DFT results

At the r2SCAN level, Eu4MgTi3O12 (P-1) shows a mean Bader charge (Eu) of 1.88 e, a mean Bader charge (Mg) of 1.75 e, a mean Bader charge (Ti) of 2.32 e and a mean Bader charge (O) of -1.35 e.

At the r2SCAN level, Ti3CuIn (C2/m) shows a states at the Fermi level per eV per atom of its element (Ti 3d) of 0.68, a states at the Fermi level per eV per atom of its element (Cu 3d) of 0.090, a states at the Fermi level per eV per atom of its element (In 5s) of 0.011 and a states at the Fermi level per eV per atom of its element (In 5p) of 0.18.

According to r2SCAN, Au1 Pt9 Zr2 (P4/mmm) has an interband ε2 (3 eV) of 17 and an interband ε2 (5 eV) of 9.0.

According to r2SCAN, Al5 Ca1 (P6/mmm) has a colour CIELAB (L*) of 88, a colour CIELAB (a*) of -1, a colour CIELAB (b*) of -2 and a colour CIELAB (C*) of 3.

According to r2SCAN+rVV10, K2TlInCl6 (R3) has an electron mass (in the ab plane) of 0.75 m_e and an electron mass (along c) of 0.79 m_e.

According to r2SCAN, Ba5CaAu3 (P2/m) has a field gradient Vzz (Ca) of 2.83 ×10²¹ V/m², a field gradient's asymmetry (Ca) of 0.55, a quadrupole coupling size (Ca) of 2.79 MHz and a highest NQR line (Ca) of 0.579 MHz.

According to r2SCAN, B4 O12 Sc3 Tm1 (P-1) has a nearest neighbours (B–O) of 1.37 Å, a nearest neighbours (Sc–O) of 2.09 Å and a nearest neighbours (Tm–O) of 2.22 Å.

At the r2SCAN level, ZrPd6Al5 (Cmmm) shows a field gradient Vzz (Zr) of -2.08 ×10²¹ V/m², a field gradient's asymmetry (Zr) of 0.44, a quadrupole coupling size (Zr) of 8.84 MHz and a highest NQR line (Zr) of 2.56 MHz.